DFT results

Formula, Case, Theory, Remark, Result
Si₃Ge (P-4m2) at a substitutional As doping level of 1.5×10²¹/cm³ (12.5% of Ge positions), "long-range-ordered alloy, regularly spaced neutral dopants, constrained to the pristine r2SCAN cell, no SO coupling", TASK on r2SCAN geometries, not checked against measurements, rigid-band Fermi level above the CBM of the pristine host at the same electron density 0.611 eV; rigid-band density of states at the Fermi level of the undoped host at the same electron concentration 6.1e+21 per eV per cm³
"Te-doped GaAs (F-43m, 8.1×10²⁰ cm⁻³, 3.7% of As sites substituted)", "neutral dopants arranged periodically, fixed undoped r2SCAN cell, without spin-orbit interaction", HSE06 on r2SCAN geometries, not checked against measurements; the sampled k-points may miss some valleys, Fermi energy measured from the bottom of the conduction band in the dopant-free host with as many added electrons and a uniform neutralizing background 0.777 eV
heavily bromine-doped β-Ga₂O₃ (C2/m) with dopants occupying 2.78% of the oxygen sites (1.6×10²¹ atoms/cm³), "periodic array of neutral dopants, site beside 3 Ga (1 of them tetrahedral), at the undoped r2SCAN lattice, no spin-orbit coupling", TASK on r2SCAN geometries, not checked against measurements; forms that distort the whole host were lower, Fermi energy measured from the bottom of the conduction band in the dopant-free host with as many added electrons and a uniform neutralizing background 1.288 eV
4H-SiC (space group P6₃mc) with 1.56% of the C atoms replaced by N (7.6×10²⁰ cm⁻³), "ordered array of neutral impurities on quasi-cubic (k) sites, 4 nearest-neighbor Si, pure host's r2SCAN lattice, local symmetry 3m, spin-orbit coupling neglected", TASK on r2SCAN geometries, "not checked against measurements; another form is close in energy, and other methods may prefer it", Fermi energy measured from the bottom of the conduction band in the dopant-free host with as many added electrons and a uniform neutralizing background 0.337 eV
GaAs (F-43m) with Se on 6.25% of the As sites (1.4×10²¹ cm⁻³), "periodic array of neutral dopants, at the undoped r2SCAN lattice, no spin-orbit coupling", DFT-r2SCAN, not checked against measurements; the sampled k-points may miss some valleys, Fermi energy measured from the bottom of the conduction band in the dopant-free host with as many added electrons and a uniform neutralizing background 0.868 eV
fluorine-doped SnO₂ (space group P42/mnm) with 2.08% of the oxygen substituted (1.1×10²¹ dopant atoms/cm³), "neutral dopants arranged periodically, fixed undoped r2SCAN cell, without spin-orbit interaction", LAK on r2SCAN geometries, not checked against measurements, Fermi energy measured from the bottom of the conduction band in the dopant-free host with as many added electrons and a uniform neutralizing background 1.253 eV
"Ti-doped InGaZnO₄ (R3m, 25% of In sites substituted, 3.1×10²¹ cm⁻³)", "non-SOC calculation, crystal with distinct Ga and Zn layers, ordered array of charge-neutral dopants, undoped lattice constants from r2SCAN", LAK on r2SCAN geometries, "not checked against measurements; dopant states pin the Fermi level, so the carrier count is an estimate", εF − εc 0.603 eV
bulk ZnO (P63mc) in which scandium occupies 6.25% of the zinc positions (impurity density 2.6×10²¹ cm⁻³), "neutral dopants arranged periodically, fixed undoped r2SCAN cell, without spin-orbit interaction", TASK on r2SCAN geometries, not checked against measurements, rigid-band Fermi level above the CBM of the pristine host at the same electron density 1.711 eV; rigid-band density of states at the Fermi level of the undoped host at the same electron concentration 3.2e+21 per eV per cm³
"Sn-doped β-Ga₂O₃ (C2/m, 1.67% of Ga sites substituted, 6.3×10²⁰ cm⁻³)", "periodic neutral impurity centers of C1h symmetry, 6 O in the first coordination shell, pristine r2SCAN lattice vectors, non-SOC calculation", DFT-r2SCAN, not checked against measurements, εF − εc 0.830 eV
bulk ZnO (P63mc) in which bromine occupies 2.78% of the oxygen positions (impurity density 1.2×10²¹ cm⁻³), "neutral dopants arranged periodically, fixed undoped r2SCAN cell, without spin-orbit interaction", DFT-r2SCAN, not checked against measurements, εF − εc 1.210 eV
"Zr-doped InGaZnO₄ (R3m, 25% of Zn sites substituted, 3.1×10²¹ cm⁻³)", "non-SOC calculation, crystal with distinct Ga and Zn layers, ordered array of charge-neutral dopants, undoped lattice constants from r2SCAN", DFT-r2SCAN, not checked against measurements, rigid-band Fermi level above the CBM of the pristine host at the same electron density 2.683 eV; rigid-band density of states at the Fermi level of the undoped host at the same electron concentration 5.6e+21 per eV per cm³
bulk GaN (P63mc) in which germanium occupies 2.78% of the gallium positions (impurity density 1.2×10²¹ cm⁻³), "neutral dopants arranged periodically, fixed undoped r2SCAN cell, without spin-orbit interaction", DFT-r2SCAN, not checked against measurements, rigid-band Fermi level above the CBM of the pristine host at the same electron density 1.338 eV; rigid-band density of states at the Fermi level of the undoped host at the same electron concentration 2e+21 per eV per cm³
4H-SiC (P63mc) with N on 2.08% of the C sites (1.0×10²¹ cm⁻³), "periodic array of neutral dopants, site beside 4 Si (quasi-cubic), at the undoped r2SCAN lattice, site symmetry 3m, no spin-orbit coupling", DFT-r2SCAN, "not checked against measurements; another form is close in energy, and other methods may prefer it", rigid-band Fermi level above the CBM of the pristine host at the same electron density 0.331 eV; rigid-band density of states at the Fermi level of the undoped host at the same electron concentration 6.6e+21 per eV per cm³
nitrogen-doped 4H-SiC (P6_3mc) containing 3.0×10²¹ cm⁻³ of substitutional N_C (6.25% of that sublattice), "ordered array of neutral impurities on quasi-cubic (k) sites, 4 nearest-neighbor Si, pure host's r2SCAN lattice, local symmetry 3m, spin-orbit coupling neglected", LAK on r2SCAN geometries, "not checked against measurements; another form is close in energy, and other methods may prefer it", rigid-band Fermi level above the CBM of the pristine host at the same electron density 0.533 eV; rigid-band density of states at the Fermi level of the undoped host at the same electron concentration 1.1e+22 per eV per cm³
"SiC (polytype 3C, space group F-43m, dopant Te, C-site dopant occupancy 3.12%, concentration 1.5×10²¹ cm⁻³)", "neutral dopants arranged periodically, fixed undoped r2SCAN cell, without spin-orbit interaction", DFT-r2SCAN, not checked against measurements, Fermi energy measured from the bottom of the conduction band in the dopant-free host with as many added electrons and a uniform neutralizing background 0.963 eV
"Bi-doped Si₃Ge (P-4m2, 6.25% of Ge sites substituted, 7.5×10²⁰ cm⁻³)", "long-range-ordered alloy, regularly spaced neutral dopants, constrained to the pristine r2SCAN cell, no SO coupling", TASK on r2SCAN geometries, not checked against measurements; the sampled k-points may miss some valleys, εF − εc 0.593 eV